Calculated properties

With r2SCAN+U, we obtain for ilmenite cobalt(II) titanate an energy offset ΔE to the next same-spin valence band of 0.00 eV. Calculations on RbGeNbS5 (P-1, No. 2) with r2SCAN + spin-orbit coupling yield a spin-orbit-induced spin splitting in the valence band of 0.00 meV, a coefficient α of the SOC-induced valence-band spin splitting of 0.00 eV Å, a conduction-electron spin splitting of 0.00 meV and a conduction-band spin-splitting coefficient α of 0.00 eV Å.